Calculations on ordered GaSe₀.₇₅S₀.₂₅ (space group C2/m) with r2SCAN+D3(BJ) yield an a of 32.60 angstrom, a lattice constant b of 3.711 angstrom and a cell parameter along the c axis of 6.422 angstrom.